Simulation summary

With r²SCAN, we obtain for AcGaWO6 (space group P312) a field gradient Vzz (W) of 1.04 ×10²¹ V/m², a field gradient's asymmetry (W) of 0.00, a field gradient Vzz (O) of 1.89 ×10²¹ V/m², a field gradient's asymmetry (O) of 0.60, a quadrupole coupling size (O) of 1.17 MHz and a highest NQR line (O) of 0.331 MHz.